monoclinic Cd5STe2Se2 (space group C2/m)
functional: PBEsol
remark: doubtful: the cell and its end members may not have kept one structure
ΔH_mix relative to Cd5SSe4 (I4/m) and Cd5STe4 (I4/m): 12.78 meV atom⁻¹